DFT results

Within HSE06, substitutional La at the Si site near the interface between SiO2 and the polar faces of 4H-SiC (in 4H-SiC, 0.9 Å from C-face SiO2/4H-SiC(000-1) interface 2, site coordinated by 4 C) (remark: one site in one model; a metastable level; includes a wider rearrangement of the stack; not converged with the cell's size; its depth differs with its charge) is found to have a transition level above valence band of 4H-SiC (-2/-3) of 1.20 eV, a transition level below conduction band of 4H-SiC (-2/-3) of 1.94 eV, a transition level above valence band of amorphous SiO2 (-2/-3) of 3.56 eV and a transition level below conduction band of amorphous SiO2 (-2/-3) of 3.92 eV.